We ran r2SCAN, from the optical spectrum on BaLuPd2P2 (P63/mmc, #194) and found that its plasma frequency of the Drude term is 3.85 eV.
When Y2MnH6 (Fm-3m) is calculated with DFT (r2SCAN), the calculated electronic band gap is 0.0 eV.